DFT results

Task: estimate the hybrid DFT (HSE06) result for tungsten chromium silicide (W₂Cr₃Si) (Amm2).
Answer: density of states within about 0.2 eV of the Fermi level 0.246 states/eV per atom

Task: estimate the hybrid DFT (HSE06) result for intermetallic Co₂Pt₂IrAl (P4mm).
Answer: density of states within about 0.2 eV of the Fermi level 0.281 states/eV per atom, spin polarisation near the Fermi level -1.50 %, shear modulus (Hill average) 85.76 GPa, Young's modulus (Hill average) 224.0 GPa, elastic constant C11 308.4 GPa and elastic constant C12 105.2 GPa

Task: estimate the r²SCAN+rVV10 result for cobalt gallium germanide (Co₃Ga₂Ge) (Cmmm).
Answer: density of states within about 0.2 eV of the Fermi level 0.337 states/eV per atom, spin polarisation near the Fermi level 27.35 % and largest spin moment on one atom 0.746 μB

Q: What does BEEF-vdW give for titanium niobium antimonide (TiNb₂Sb) (P4₂/mmc)?
A: The density of states within about 0.2 eV of the Fermi level is 1.325 states/eV per atom.

Q: What does OFR2 give for niobium tantalum tungsten silicide (NbTaW₂Si₂) (Fmm2)?
A: The density of states within about 0.2 eV of the Fermi level is 0.740 states/eV per atom.

Task: estimate the r²SCAN+rVV10 result for lanthanum nickel germanide (LaNiGe) (I4₁md).
Answer: density of states within about 0.2 eV of the Fermi level 0.713 states/eV per atom

Q: What does DFT (r2SCAN) give for intermetallic Zr₂AuCu (P4/mmm)?
A: The density of states within about 0.2 eV of the Fermi level is 1.136 states/eV per atom, the mean Fermi velocity is 2.644 10⁵ m/s, the Drude plasma energy (mean over directions) is 4.187 eV and the resistivity times mean free path, ρλ (mean over directions) is 11.25 10⁻¹⁶ Ω m².

Task: estimate the PBEsol+SOC result for intermetallic YTiIrZn (F4̄3m) (at the lattice parameters of YScIrZn).
Answer: density of states within about 0.2 eV of the Fermi level 0.804 states/eV per atom and mean Fermi velocity 2.498 10⁵ m/s